At the LDA level, tetragonal Bi1 Br1 Ca4 S1 Te1 (I-4m2) (remark: doubtful: it includes the strain energy of another functional's geometry) shows an energy of mixing ΔE_mix (reference states: Ca4BiTe2Br and Ca4BiS2Br, both in space group I4/mmm) of 3.252 meV atom⁻¹. According to AK13, tetragonal Ba1 Bi1 Ca1 F1 (P4/nmm) has an average electron effective mass of 0.98 m0. According to r2SCAN, orthorhombic Ni3 S1 (Cmcm) has a bulk modulus B of 148 GPa. At the MACE-MPA-0 (machine-learned potential) level, cubic Na2 O6 Te1 Ti1 (Fm-3m) shows a bulk modulus B of 154 GPa. At the PBEsol level, rhombohedral Mg1 N2 Zr1 (R-3m) (at 10 gigapascals) (remark: without LO-TO splitting) shows a highest phonon wavenumber at q = 0 (without LO–TO splitting) of 659 cm⁻¹. According to LDA, monoclinic Be4 Cd2 O1 S1 Te4 (C2) (remark: doubtful: it includes the strain energy of another functional's geometry) has a heat of formation of -0.57 eV atom⁻¹. At the WC level, trigonal F6 Sr1 V1 Zn1 (P312) shows an atomic volume of 14.5 Å³ per atom. According to HSE06, cubic Cl6 Cs2 Ge1 Mg1 (Fm-3m) (at the lattice parameters of Cs2CdGeCl6) has a calculated VBM–CBM gap of 4.05 eV. At the BEEF-vdW level, β-cristobalite silicon dioxide (I-42d) (biaxially strained by +1.6% in the (001) plane, cell otherwise fixed) shows an energy relative to the unstrained structure of 0.825 meV atom⁻¹ and an average of the two in-plane principal stresses (tension taken as positive) of 0.844 GPa. At the MACE-MPA-0 (machine-learned potential) level, rhombohedral As1 Ba2 I1 (R3m) shows an atomic volume of 42.7 Å³ per atom. At the PBEsol level, Nb3CrC4 (Pm-3m) shows a Poisson's ratio (Hill) of 0.229, an aggregate compressional wave velocity VP of 8.765 km/s, a vt (polycrystal) of 5.195 km/s and a Debye temperature derived from elastic moduli of 780.9 K. According to r2SCAN, trigonal Al1 As1 Ga1 Sb1 (P3m1) (at 8 gigapascals) (remark: doubtful: the pseudopotential, basis or grid may have caused an error) has a lowest Γ-point phonon frequency excluding acoustic modes (imaginary reported as negative) of 41.26 cm⁻¹. According to PBEsol, PdNiGe (P4/nmm) (+1.5% biaxial strain in the (110) plane) has a density of states within about 0.2 eV of the Fermi energy of 0.185 states/eV per atom, an energy relative to the unstrained structure of 6.062 meV atom⁻¹ and an average of the two in-plane principal stresses (tension taken as positive) of 4.734 GPa. According to r2SCAN, tetragonal Ge4 N4 Pt1 Zn1 (P42/mcm) has an atomic volume of 31.2 Å³ per atom. According to PBEsol, Tl2YbCl4 (I4/mmm) has an atomic volume of 30.9 Å³ per atom. At the r2SCAN level, monoclinic Al1 As1 Ga3 N3 (Pm) shows a density of states within about 0.4 eV of the Fermi energy of 0.045 states/eV per atom. According to HSEsol, rhombohedral F6 Hg1 Mg1 Na2 (R3) (-0.5% uniaxial deformation along [1-100]) has a calculated lowest direct band-gap energy E_dir of 4.987 eV. According to TASK, cubic Al1 Co1 Mn2 (F-43m) (+1.5% [110]/[001] shear strain) (remark: doubtful: the run may have ended in a false, metastable or unconverged electronic or spin state) has a highest spin magnetic moment among all atomic sites of 3.772 Bohr magnetons. At the TASK level, hexagonal tungsten monohydride (P63/mmc) (-1.5% equibiaxial strain in (0001)) shows a calculated VBM–CBM gap of 0.00 eV. According to r2SCAN, La4O (Pm-3m) has a heat of formation of -1.20 eV atom⁻¹. According to HSE06, rhombohedral Ta2 V3 W1 (R-3m) has a heat of formation of -0.23 eV atom⁻¹. According to r2SCAN, Ga3Al2N5 (Imm2) has an atomic volume of 11.0 Å³ per atom. According to HISS, hexagonal Cu1 Ni1 Ta1 (P63/mmc) (remark: without LO-TO splitting) has a highest phonon wavenumber at q = 0 (without LO–TO splitting) of 248 cm⁻¹. According to PET-OMAD-S (machine-learned potential), tetragonal In2 Li1 Na1 Te4 (I-4) (+4.5% [001]/[100] shear strain) has an energy relative to the unstrained structure of 1.826 meV atom⁻¹ and a shear component of the stress tensor of 0.378 GPa.